Computed values

- CdZrSi₂O₇ (No. 5), -4.5% strain applied along the [100] axis: HSE06 hybrid DFT electron effective mass 0.55 m_e
- AuGaS₂ (No. 84): HSE06 hybrid DFT density 4.346 g/cm³